Crystal  Case  Theory  Remark  Result
amorphous In-Ga oxide (In:Ga = 1:5)  Ga atom (with a share of the trapped electrons; neighbours O at 1.89, 1.91 and 1.94 Å; nearest metal Ga at 2.47 Å; 2.8 Å from the defect) at interstitial H (charge -1; as a hydroxyl; nearest metals Ga at 2.6 Å, In at 2.7 Å, Ga at 2.8 Å, Ga at 3.1 Å and Ga at 3.2 Å)  HSE06 on r2SCAN geometries  such values missed their lab check; a learned potential made the glass; metals trap two of the electrons, and in HSE06 such forms are almost never as stable as charge +1; includes a lasting rearrangement of the glass  C_Q(⁷¹Ga) 18.7 MHz; asymmetry parameter of the nuclear quadrupole interaction 0.79
amorphous Ga2O3 (a-Ga2O3)  Ga atom (bonded to 4 O at 1.77 to 1.95 Å), undefected host, quenched structure no. 7  LAK on r2SCAN geometries  such values missed their lab check; a learned potential made the glass; the sign means little, as η is near 1  C_Q(⁷¹Ga) 23.7 MHz
amorphous indium-gallium oxide (1:2 In:Ga)  Ga atom (bonded to 4 O; to 5 O without the defect; 2.97 Å from the defect) at an O vacancy (charge +2; the missing O was bonded to 1 In and 2 Ga; nearest metals In at 2.1 Å, Ga at 2.2 Å, Ga at 2.4 Å, Ga at 3.0 Å and Ga at 3.7 Å)  HSE06 on r2SCAN geometries  such values missed their lab check; a learned potential made the glass; includes a lasting rearrangement of the glass  C_Q(⁷¹Ga) -17.2 MHz
amorphous phase of In-Ga-Zn-O with 2:3:1 cation stoichiometry  Ga atom (bonded to 5 O; 3.67 Å from the defect) at interstitial H (charge +1; as a hydroxyl; nearest metals Ga at 2.4 Å, Ga at 2.5 Å, Ga at 3.2 Å, Ga at 3.2 Å and In at 3.5 Å)  LAK on r2SCAN geometries  such values missed their lab check; a learned potential made the glass; includes a lasting rearrangement of the glass  C_Q(⁷¹Ga) -37.1 MHz
amorphous gallium-zinc oxide (1:2 Ga:Zn)  Ga atom (bonded to 4 O; 2.45 Å from the defect) at interstitial H (charge -1; as a hydroxyl; nearest metals Ga at 2.5 Å, Zn at 2.6 Å, Ga at 2.7 Å, Zn at 2.7 Å and Zn at 2.7 Å)  LAK on r2SCAN geometries  such values missed their lab check; a learned potential made the glass; metals trap two of the electrons, and in HSE06 such forms are almost never as stable as charge +1  C_Q(⁷¹Ga) 16.4 MHz
amorphous InGaZnO4 of low density (5.53 g/cm³)  Ga atom (bonded to 4 O; 3.51 Å from the defect) at two interstitial H from a split H2 (charge 0; as one H on metal and a hydroxyl; the metals nearest to either H are Zn at 1.6 Å, Ga at 2.4 Å, Zn at 2.5 Å, Ga at 2.6 Å and Zn at 2.7 Å)  LAK on r2SCAN geometries  such values missed their lab check; a learned potential made the glass  C_Q(⁷¹Ga) 18.5 MHz
amorphous phase of In-Ga-Zn-O with 3:2:1 cation stoichiometry  Ga atom (bonded to 4 O at 1.81 to 1.87 Å), undefected host, quenched structure no. 3  r2SCAN with semicore states  such values missed their lab check; a learned potential made the glass  C_Q(⁷¹Ga) -17.1 MHz
amorphous phase of In-Ga-Zn-O with 1:4:1 cation stoichiometry  Ga atom (neighbours O at 1.83, 1.88 and 1.96 Å; H at 1.54 Å; nearest metal Ga at 2.81 Å; 1.54 Å from the defect) at interstitial H (charge -1; as H on metal; nearest metals Ga at 1.5 Å, Ga at 2.6 Å, Ga at 2.6 Å, In at 2.9 Å and Zn at 3.2 Å)  LAK on r2SCAN geometries  such values missed their lab check; a learned potential made the glass; usually not the lowest form at this charge; includes a lasting rearrangement of the glass; the sign means little, as η is near 1  C_Q(⁷¹Ga) 31.3 MHz; asymmetry parameter of the nuclear quadrupole interaction 0.93
amorphous gallium-zinc oxide (5:1 Ga:Zn)  Ga atom (bonded to 4 O; 3.36 Å from the defect) at interstitial H (charge -1; as a hydroxyl; nearest metals Ga at 2.2 Å, Zn at 2.5 Å, Ga at 2.5 Å, Ga at 2.7 Å and Ga at 3.1 Å)  HSE06 on r2SCAN geometries  such values missed their lab check; a learned potential made the glass; metals trap two of the electrons; includes a lasting rearrangement of the glass  C_Q(⁷¹Ga) 8.9 MHz
amorphous gallium-zinc oxide (2:1 Ga:Zn)  Ga atom (bonded to 4 O at 1.84 to 1.87 Å), undefected host, quenched structure no. 7  LAK on r2SCAN geometries  such values missed their lab check; a learned potential made the glass  C_Q(⁷¹Ga) -15.3 MHz
amorphous gallium-zinc oxide (1:1 Ga:Zn)  Ga atom (with a share of the trapped electrons; neighbours O at 1.90, 1.90 and 1.92 Å; nearest metal Zn at 2.34 Å; 1.37 Å from the defect) at an O vacancy (charge 0; the missing O was bonded to 2 Ga and 1 Zn; nearest metals Ga at 1.4 Å, Zn at 1.9 Å, Ga at 2.0 Å, Ga at 3.3 Å and Ga at 3.4 Å)  HSE06 on r2SCAN geometries  such values missed their lab check; a learned potential made the glass  C_Q(⁷¹Ga) -18.4 MHz; asymmetry parameter of the nuclear quadrupole interaction 0.66
amorphous phase of In-Ga-Zn-O with 1:3:6 cation stoichiometry  Ga atom (bonded to 4 O; 2.86 Å from the defect) at interstitial H (charge -1; as H on metal; nearest metals Zn at 1.7 Å, Zn at 1.7 Å, Ga at 2.9 Å, Zn at 3.1 Å and Ga at 3.4 Å)  LAK on r2SCAN geometries  such values missed their lab check; a learned potential made the glass; usually not the lowest form at this charge  C_Q(⁷¹Ga) -26.6 MHz
amorphous phase of In-Ga-Zn-O with 3:1:1 cation stoichiometry  Ga atom (bonded to 4 O; 3.85 Å from the defect) at an O vacancy with one H 2.2 Å away (charge -1; as H on metal; the missing O was bonded to 4 In; the metals nearest to the vacant site are In at 1.8 Å, In at 2.0 Å, In at 2.4 Å, In at 2.6 Å and In at 3.7 Å)  LAK on r2SCAN geometries  such values missed their lab check; a learned potential made the glass; it may ionize in a larger cell; metals trap two of the electrons, and in HSE06 such forms are almost never as stable as charge +1  C_Q(⁷¹Ga) 22.8 MHz
amorphous In-Ga oxide (In:Ga = 2:1)  Ga atom (bonded to 6 O at 1.91 to 2.08 Å), defect-free, quenched sample 5  LAK on r2SCAN geometries  such values missed their lab check; a learned potential made the glass  C_Q(⁷¹Ga) 12.4 MHz
amorphous indium-gallium oxide (3:1 In:Ga)  Ga atom (bonded to 4 O at 1.83 to 1.92 Å), undefected host, quenched structure no. 6  LAK on r2SCAN geometries  such values missed their lab check; a learned potential made the glass  C_Q(⁷¹Ga) 15.7 MHz
amorphous phase of In-Ga-Zn-O with 1:2:1 cation stoichiometry  Ga atom (bonded to 4 O; 3.20 Å from the defect) at an O vacancy with one H 3.3 Å away (charge -1; as H on metal; the missing O was bonded to 2 Ga and 1 Zn; the metals nearest to the vacant site are In at 1.5 Å, Ga at 1.8 Å, Zn at 2.1 Å, In at 3.2 Å and Ga at 3.3 Å)  LAK on r2SCAN geometries  such values missed their lab check; a learned potential made the glass; metals trap two of the electrons, and in HSE06 such forms are almost never as stable as charge +1  C_Q(⁷¹Ga) 9.6 MHz